According to DD-r2SCANH with spin-orbit coupling, orthorhombic Sr2Si has a DD-r²SCANH E_g(min. direct) − E_g(fundamental) of 0.00 eV.

According to DD-r2SCANH with spin-orbit coupling, Cd3Te2Se [Cc, #9] has a DD-r²SCANH E_g(min. direct) − E_g(fundamental) of 0.00 eV.

At the DD-r2SCANH level, LiSi3P3 [Pmc2_1, #26] shows a DD-r²SCANH E_g(min. direct) − E_g(fundamental) of 0.02 eV.

At the DD-r2SCANH with spin-orbit coupling level, HfCu2Ba2S5 [C2/m, #12] shows a DD-r²SCANH E_g(min. direct) − E_g(fundamental) of 0.26 eV.

According to DD-r2SCANH with spin-orbit coupling, Ga2TeS2 [I41md] has a DD-r²SCANH E_g(min. direct) − E_g(fundamental) of 0.03 eV.

According to DD-r2SCANH with spin-orbit coupling, Ga2Mg2Se5 [P-3m1, #164] has a DD-r²SCANH E_g(min. direct) − E_g(fundamental) of 0.00 eV.

At the DD-r2SCANH with spin-orbit coupling level, PbGe3Se4 [Pm, #6] shows a DD-r²SCANH E_g(min. direct) − E_g(fundamental) of 0.43 eV.

At the DD-r2SCANH with spin-orbit coupling level, HgTeSe2 [C2/m] shows a DD-r²SCANH E_g(min. direct) − E_g(fundamental) of 0.25 eV.

According to DD-r2SCANH with spin-orbit coupling, Ba2P2S6 [P2_1/c, #14] has a DD-r²SCANH E_g(min. direct) − E_g(fundamental) of 0.00 eV.

According to DD-r2SCANH with spin-orbit coupling, LiTaF6 [R-3] has a DD-r²SCANH E_g(min. direct) − E_g(fundamental) of 0.06 eV.

At the DD-r2SCANH with spin-orbit coupling level, Pt2SeS [P-4m2] shows a DD-r²SCANH E_g(min. direct) − E_g(fundamental) of 0.00 eV.

At the DD-r2SCANH with spin-orbit coupling level, Hg2SiO4 [Fddd, #70] shows a DD-r²SCANH E_g(min. direct) − E_g(fundamental) of 0.00 eV.